compound  space group  method  ΔEf [eV/atom]
Zr2Hf2C3N  R3m, #160  MACE-MPA-0 (machine-learned potential)  -1.2
thorium diantimonide  P4/nmm, #129  GGA-PBEsol  -0.8